Simulation summary

We ran HISS on Al2Ta5W (P-4m2) and found that its density of states within about 0.2 eV of the Fermi level is 0.918 states/eV per atom. We ran SCAN+rVV10 on BaLaFeNbO6 (I-4) and found that its density of states within about 0.2 eV of the Fermi level is 0.304 states/eV per atom, its spin polarisation near the Fermi level is -100 % and its largest spin moment on one atom is 3.767 μB. When In2Zr6N (P4/mmm) (at the lattice parameters of Ti6In2N) is calculated with HSE, the density of states within about 0.2 eV of the Fermi level is 0.551 states/eV per atom. When VS (Pnma) (+0.8% uniaxial strain along [100]) is calculated with SCAN+rVV10, the density of states within about 0.2 eV of the Fermi level is 0.871 states/eV per atom. When PbS2 (P4/nmm) is calculated with GGA-PBEsol, the density of states within about 0.2 eV of the Fermi level is 0.615 states/eV per atom. We ran LDA on CoV5Si2 (P-4m2) and found that its density of states within about 0.2 eV of the Fermi level is 0.773 states/eV per atom. When Mo3Ti4Nb2 (P-3m1) is calculated with vdW-DF-cx, the density of states within about 0.2 eV of the Fermi level is 1.485 states/eV per atom. We ran r²SCAN on CuLu2O4 (I4/mmm) (at the lattice parameters of La2CuO4) and found that its density of states within about 0.2 eV of the Fermi level is 0.106 states/eV per atom. We ran BEEF-vdW on L12 Pt3Co (-1.5% uniaxial strain parallel to [110]) (remark: doubtful) and found that its density of states within about 0.2 eV of the Fermi level is 1.387 states/eV per atom, its mean Fermi velocity is 3.090 10⁵ m/s, its spin polarisation near the Fermi level is -40.33 % and its energy relative to the unstrained cell is 2.731 meV/atom. We ran LAK on Ru2CeKO6 (P4/mmm) (remark: doubtful: the cells may be in different spin or electronic states, so their differences needn't come from the stated change) and found that its density of states within about 0.2 eV of the Fermi level is 0.699 states/eV per atom. We ran GGA-PBEsol on Fe2Si (P-62m) (3 GPa) and found that its density of states within about 0.2 eV of the Fermi level is 0.835 states/eV per atom, its spin polarisation near the Fermi level is -26.99 % and its largest spin moment on one atom is 1.930 μB. When W2Zr2N3 (C2/m) (+0.8% uniaxial strain parallel to [100]) is calculated with BLYP, the density of states within about 0.2 eV of the Fermi level is 0.257 states/eV per atom. We ran LAK on 1T-PtSe2 (P-3m1) (+2.25% shear strain between [1-100] and [11-20]) and found that its density of states within about 0.2 eV of the Fermi level is 0.099 states/eV per atom. When Pd (Im-3m) is calculated with MGGAC, the density of states within about 0.2 eV of the Fermi level is 1.223 states/eV per atom and the mean Fermi velocity is 4.884 10⁵ m/s. We ran r²SCAN on MoLi2NaO4 (I-42m) (at the lattice parameters of NaLi2CrO4) and found that its density of states within about 0.2 eV of the Fermi level is 0.174 states/eV per atom, its spin polarisation near the Fermi level is 99.99 % and its largest spin moment on one atom is 0.777 μB. When Sn3TeS3Se2 (P3m1) (at the lattice parameters of Pt3TeS3Se2) is calculated with HSE06+D3(BJ), the density of states within about 0.2 eV of the Fermi level is 0.061 states/eV per atom.